crystal	symmetry	system	theory	remark	result
4H-SiC	P6_3mc, hexagonal	defect pair of a sulfur-for-carbon substitution and a boron-for-carbon substitution, 4H polytype, charge 0, spin 1/2, on the hexagonal site of C and the quasi-cubic site of C, about C1 symmetry, nucleus: Si with 4 C at 1.88 to 1.90 Å, 2.73 Å from the atom with the most spin	DD-PBE0 on HSE06 geometries	probably depends on the cell's size	spin density integrated over the atom's Voronoi cell 0.057 electrons
bare (10-10) facet of hexagonal wurtzite ZnO	-	Cl atom (in Cl3Si; bonded to Si; Cl-Si 2.02 Å; one of 2 alike) of the adsorbed product of the step Si2Cl6 → SiCl3* + SiCl3* (SiCl3 = trichlorosilyl), adsorbate coverage of 0.75 per nm²	r²SCAN ΔSCF on r²SCAN+rVV10 geometries	its lab check passed, but had no case like this; the product may have lower forms	Cl 2p3/2 binding energy (referenced to the vacuum level of the adsorbate-free surface, calibrated to one measured line) 205.47 eV
transition state of the gas-phase addition WO2Cl2 + SiCl(CH3)3 → WO(Si(CH3)3(O))Cl3	-	along the singlet reaction coordinate	ωB97X-D3(BJ)	-	length of the Si-Cl bond being cleaved 2.45 Å; Mayer bond order for the Si-Cl bond being cleaved 0.52; length of the forming W–Cl bond 2.48 Å; Mayer bond order of the incipient W···Cl bond 0.58; length of the forming Si–O bond 2.00 Å; Mayer bond order of the incipient Si···O bond 0.48
SiH3N(CH3)2 adsorbed on Ni-terminated δ-Ni2Si(100) (axes b < a < c) precovered with 2.9 PF3 per nm²	-	1.05 nm² cell	optB88-vdW//rev-vdW-DF2	the same calculation in rev-vdW-DF2 missed its lab check on clean surfaces; the layer rearranges into a higher form than its reference, and a lower one may exist; an adsorbed state may be short-lived; it may split as it lands	adsorption energy E_ads (negative = bound) -2.01 eV; change in E_ads with respect to the pristine surface (positive = less strongly bound) 0.15 eV
gaseous Mn(CF3)(CO)4	-	name: tetracarbonyl(trifluoromethyl)manganese	G0W0@ωB97X-D3(BJ)//ωB97X-D3(BJ)	not checked against measurements	binding energy of occupied level 1, counted from the highest, with levels of like energy grouped 9.0 eV; binding energy of occupied level 2, counted from the highest, with levels of like energy grouped 9.2 eV; binding energy of occupied level 3, counted from the highest, with levels of like energy grouped 10.6 eV; binding energy of occupied level 4, counted from the highest, with levels of like energy grouped 14.7 eV; binding energy of occupied level 5, counted from the highest, with levels of like energy grouped 14.8 eV; binding energy of occupied level 6, counted from the highest, with levels of like energy grouped 15.2 eV
atomic Rh adsorbed on Al/Rh-terminated RhAl(110) precovered with 11.9 Al per nm²	-	1.01 nm² cell	rev-vdW-DF2	this method missed its lab check on clean surfaces	ΔE_form vs. Rh(s) -2.13 eV; change in E_ads with respect to the pristine surface (positive = less strongly bound) -3.16 eV
amorphous In-Ga oxide (In:Ga = 1:2)	-	O atom (bonded to 3 Ga; 3.39 Å from the defect) at interstitial H (charge +1; as a hydroxyl; nearest metals Ga at 2.4 Å, Ga at 2.5 Å, In at 3.0 Å, Ga at 3.2 Å and Ga at 3.3 Å)	DFT (r2SCAN)	such values missed their lab check; a learned potential made the glass; includes a lasting rearrangement of the glass	nuclear quadrupole coupling constant C_Q of ¹⁷O 4.66 MHz; electric-field-gradient (EFG) asymmetry η 0.79
Al1 As8 Ga7	F-43m, cubic	silver-for-aluminum substitution, ordered structure, atoms exchanged with the bulk elements	r²SCAN with HSE06 band edges	not checked against measurements	energy of defect formation with the Fermi level at the gap centre 2.55 eV; equilibrium charge state for a mid-gap Fermi level -1 e